Computed values

1. reduced-density amorphous InGaZnO$_4$ (ρ = 5.53 g cm⁻³), O atom (bonded to 1 In, 1 Ga and 1 Zn; 2.05 Å from the defect) at interstitial H (charge +1; as a hydroxyl; nearest metals Ga at 2.4 Å, In at 2.7 Å, Ga at 2.8 Å, Zn at 2.9 Å and In at 3.5 Å): r2SCAN meta-GGA (remark: not checked against measurements; a learned potential made the glass; without the cell's charged background, about 0.2 eV higher per unit of positive charge; with the core hole its sign may differ) initial-state O 1s binding energy relative to the average for oxygen in the defect-free film 0.04 eV, initial-state chemical shift of the O 1s XPS binding energy from the same atom's defect-free value 0.12 eV